Simulation summary

3R-NbS2 (space group R3m) | HSE06+D3(BJ) | density of states within about 0.4 eV of the Fermi level: 0.600 states/eV per atom
ZnMg2Pd9 (space group P-3m1) | DFT (r2SCAN) | formation energy: -0.42 eV per atom